Computed values

[MACE-MPA-0 (machine-learned potential)] Ba3InSb2O9 in P-3m1, No. 164: formation energy = -2.24 eV/atom
[PBEsol] TaNb3C5 in Cm, No. 8: formation energy = -0.09 eV/atom
[LDA] PtSe in P42/m, No. 84 (remark: doubtful: it includes the strain energy of another functional's geometry): formation energy = -0.26 eV/atom
[LDA] NaBa2O6I in Fm-3m: formation energy = -2.28 eV/atom
[HSE06] keatite (SiO2) (remark: doubtful: it includes the strain energy of another functional's geometry): formation energy = -2.92 eV/atom; vs experiment: SiO2 (α quartz, P3121): formation enthalpy = -911 kJ/mol (298.15 K)
[HSE06] Ba2PN3 in P-1, No. 2: formation energy = -0.97 eV/atom
[rVV10] CoCuCrS4 in P222: formation energy = -0.52 eV/atom
[mBEEF] SrMnIrP2 in I-4m2, No. 119 (remark: doubtful: it includes the strain energy of another functional's geometry): formation energy = -0.71 eV/atom
[MACE-MPA-0 (machine-learned potential)] TaPt2Se3Te3 in Cm: formation energy = -0.41 eV/atom
[LDA] Sn2PbSi3C4Ge2 in P1 (remark: doubtful: it includes the strain energy of another functional's geometry): formation energy = 0.64 eV/atom
[r2SCAN] ordered AgCdGaTe0.5Se2.5 in P1, No. 1: formation energy = -0.56 eV/atom
[SG4] W2MoS4Te2 in Cm, No. 8, free-standing 2D crystal, number of layers: 1 (remark: doubtful: it includes the strain energy of another functional's geometry): formation energy = -0.63 eV/atom
[LDA] GeBiSbTe4 in Cm, No. 8 (remark: doubtful: it includes the strain energy of another functional's geometry): formation energy = -0.12 eV/atom
[LDA] ordered GaSi0.5Ge0.5O3 in P31m, No. 157 (remark: doubtful: it includes the strain energy of another functional's geometry): formation energy = -2.16 eV/atom
[r2SCAN] In4BiSb3S8 in R-3m: formation energy = -0.46 eV/atom
[optB88-vdW] ZrO2 in C2/m (remark: doubtful: it includes the strain energy of another functional's geometry): formation energy = -3.71 eV/atom; vs experiment: ZrO2 (phase not stated): formation enthalpy = -260 kcal/mol
[r2SCAN] La2CuNiRu2Ge4 in C222, No. 21: formation energy = -0.61 eV/atom
[optB86b-vdW] TaCo5Al4 in P4/mmm, No. 123 (remark: doubtful: it includes the strain energy of another functional's geometry): formation energy = -0.54 eV/atom
[PET-MAD-S 1.6 (machine-learned potential)] Rb2BaCd2Se2S2 in Cm, No. 8: formation energy = -1.39 eV/atom
[LDA] Sc3ZnAl2 in P4/mmm, No. 123 (remark: doubtful: it includes the strain energy of another functional's geometry): formation energy = -0.47 eV/atom
[PET-OMat-S (machine-learned potential)] HfMnPd6 in P63/mmc, No. 194: formation energy = -0.55 eV/atom
[SCAN+rVV10] LaYTe2O2 in Aea2 (remark: doubtful: it includes the strain energy of another functional's geometry): formation energy = -2.60 eV/atom
[LAK] CdBiAsO5 in P-1, No. 2 (remark: doubtful: it includes the strain energy of another functional's geometry): formation energy = -1.55 eV/atom
[r2SCAN] Sc7Sn2Te2 in Imm2, No. 44: formation energy = -0.82 eV/atom